Calculated properties

| crystal | space group | system | method | remark | result |
|---|---|---|---|---|---|
| reaction Rh(MeCp)(chd)* → Rh(cyclo[C(CH2)CHCHCHCH])(chd)* + H* on Rh(111) precovered with 5.7 NH per nm² | - | 1.57 nm² cell, chd: 1,3-cyclohexadiene | r²SCAN+rVV10//rev-vdW-DF2 | the same calculation in rev-vdW-DF2 missed its lab check on clean surfaces' barriers; the barrier may be far too high, as the path may not begin at the reactant's lowest pose; the slab's lower magnetic state isn't used; it binds differently on the clean surface | ΔΔE_TS (covered − clean, each vs. gas phase) 1.25 eV |
| diamond cubic Si | Fd-3m | Al on Si's site next to S on Si's site, in its lowest form at each charge | DD-r²SCAN | - | (0/+1) level relative to the valence band maximum 0.79 eV; dε(+1/0)/dP, referenced to the VBM 10 meV/GPa; pressure coefficient of EC − ε(+1/0) -27 meV/GPa |
| thermal ALD of molybdenum films on Mo(111) from MoCl₄, with B₂H₆ as the second reactant | - | doses: 10 Pa for 2 s then 100 Pa for 10 s, with 5 s purges | a mean-field microkinetic model on RPBE//rev-vdW-DF2 (worse than guessing on published processes) | this model missed its lab check; saturation is unsure, as dense layers rebuild the surface | T_min of the ALD window (scan range 50–400 °C) 350 °C; maximum ALD window temperature in a 50–400 °C scan 400 °C |
| a-CaMgSi₂O₆ | - | reaction Ca-O + HF → Ca-F + H-O of one molecule with one Ca-O bond, single typical site, bond length 2.43 Å, first shell of target Ca: 7 O, of leaving O: 1 Si and 3 Ca, angles to the bond at O: 105°, 110°, 117° | r²SCAN on r²SCAN+rVV10 geometries | not checked against measurements; a learned potential made the glass; other bonds change too; the search is unsure in glasses with a metal | initial-state energy (molecule next to the bond) referenced to the free gas and the bare glass -0.56 eV |
| galena (PbS) | Fm-3m | Na on Pb's site | hybrid DFT (HSE06) | - | closest sodium–sulfur distance, charge state -1 2.98 Å; Na off-site displacement, q = -1 0.00 Å |
| Si(OEt)4 adsorbed on θ-TaN(0001), with a full layer of NH in the places of the next N | - | coverage 1.12 per nm², intact | r²SCAN+rVV10 | an idealized termination | net atoms-in-molecules (Bader) charge on the adsorbate -0.02 e; Δφ upon adsorption -0.22 eV |
| α-cristobalite SiO2(101) with 4.9 single silanols per nm² | - | reaction O-GaMe2* + tBuOH → O-GaMe(OtBu)* + CH4 (co-reactant's ligand exchange; following O-H* + GaMe3 → O-GaMe2* + CH4; the grafted Ga is bonded to one O and one OH of the surface), 1.63 nm² cell | r²SCAN+rVV10 | - | calculated pre-reaction bandgap of the thin slab with surface states included 5.27 eV; calculated band gap Eg of the thin slab with surface states at the transition-state geometry 6.03 eV; calculated gap between the highest occupied and lowest unoccupied levels of the reacted thin slab (surface states included, any gaseous product removed) 5.97 eV |
| the aqueous cleavage of the Si-O bond of Si(OH)2-O in the ring Si(OH)2O(SiH2O)3 (a cluster model of SiO2) by HF with HCl | - | 3 further explicit waters, etchant at 1 mol/L, its parts already together, an alternative to the lowest path found, associative path | r²SCAN-D4/SMD//B3LYP-D4 | this method missed its lab check | Gibbs free energy barrier at 25 °C (largest rise from the reactants or any preceding minimum) 56.4 kJ mol⁻¹ |
| substitutional Mn on the Pt site in freestanding 1T-PtSe₂ monolayer | - | - | hybrid DFT (HSE06) | depends on the cell's size; such values missed their lab check | (0/+1) level relative to the valence band maximum -0.19 eV; (0/+1) level's depth below the conduction band minimum 2.17 eV; absolute (+1/0) transition level (vacuum level = 0) -6.33 eV |
| Si₃N₄ (amorphous, surface F: 4.3 nm⁻², surface NH: 4.3 nm⁻²) | - | etch step (*N)2(*NH)SiF + HCl(g) → (*N)(*NH)SiClF + *NH (HCl breaking the Si-N back bond (to *N)), Si site with initial bond lengths Si-F 1.59 Å and Si-N 1.69, 1.80, 1.84 Å, breaking the 1.80 Å bond, 1.16 nm² cell | rev-vdW-DF2//r²SCAN+rVV10 | not checked against measurements; one patch of a glass that a learned potential made; one site of one small amorphous model; the surface is metastable, as it has a lower form | E_ads of the reactant (negative if bound) -0.39 eV; net energy change from non-interacting reactants to product at the preferred site among those tested -1.40 eV |
| h-boron nitride | No. 194 | C-Si pair (C_{N}–Si_{B}), at the measured lattice, charge +1, spin 1/2, about Cs symmetry, nucleus: Si with 3 N at 1.67 to 1.94 Å and 1 C at 1.74 Å, part of the defect, 1.74 Å from the atom with the most spin | hybrid DFT (HSE06) | - | spin density integrated over the atom's Voronoi cell 0.025 electrons; l = 0 projected spin population in the atom's PAW sphere -0.004 electrons; integrated p spin density inside the atomic PAW sphere 0.001 electrons; integrated d spin density inside the atomic PAW sphere 0.015 electrons |
| sapphire (aluminum(III) oxide) | - | Ge dopant on an Al site, spin-polarized, total moment 0 μB at charge state -1 and 1 μB at charge state -2 | DD-r²SCAN | one charge is never the lowest (negative U); such values missed their lab check | ΔE_rel at q = -1, initial geometry q = -2 1.84 eV; Huang–Rhys factor in charge state -1, starting from the geometry of charge state -2 56; energy of the effective phonon mode at charge -1, 1D configuration coordinate for the -1/-2 transition 28 meV; ΔE_rel at q = -2, initial geometry q = -1 2.12 eV; Huang–Rhys factor in charge state -2, starting from the geometry of charge state -1 70; energy of the effective phonon mode at charge -2, 1D configuration coordinate for the -1/-2 transition 26 meV |
| bare (0001)-oriented cobalt surface | - | Cl atom (in Cl4W; bonded to W, and to 2 Co of the surface; Cl-W 2.40 Å, Cl-surface Co 2.53 to 2.61 Å) of reacted WCl6 (split into Cl4W (on Co) and 2 × Cl (on Co)), adsorbed at an areal density of 1.19/nm² | RPBE ΔSCF on r²SCAN+rVV10 geometries | not checked against measurements; other products may be lower | ΔBE(Cl 2p3/2) vs. Cl bonded to W in WCl₆(g) (adsorbate-free surface work function Φ added) -1.95 eV |
| CoSi₂ (cobalt disilicide) | No. 225 | Ga in an interstitial position | optB86b-vdW on r²SCAN geometries | not checked against measurements; a lower, disordered structure isn't counted; it pushes an atom of Co off its site | Ga defect formation energy (reference: elemental bulk Ga) 1.78 eV |
| organosilica glass (SiCOH) with equimolar CH3 and Si (model composition Si₂₂C₂₂O₃₃H₆₆) | - | reaction Si-CH3 + CH3OH → Si-OCH3 + CH4 of one molecule with one Si-CH3 bond, averaged over 3 representative bonds | PBE0-D3(BJ) on r²SCAN+rVV10 geometries | the same calculation in r2SCAN+rVV10 missed its lab check on reaction energies; the glass is a bond-switching model | reaction energy E_rxn (w.r.t. the isolated molecule and bare glass, by-product outgassed, negative if downhill) -1.15 eV |
| amorphous In-Ga-Zn oxide (In:Ga:Zn = 4:1:1) | - | O atom (bonded to 2 In and 1 Ga; 3.16 Å from the defect) at interstitial H (charge +1; as a hydroxyl; nearest metals Zn at 2.4 Å, Zn at 2.5 Å, In at 2.6 Å, Ga at 2.6 Å and Ga at 2.8 Å) | DFT (r2SCAN) | such values missed their lab check; a learned potential made the glass | ¹⁷O NMR quadrupolar coupling parameter C_Q 5.13 MHz; electric-field-gradient (EFG) asymmetry η 0.54 |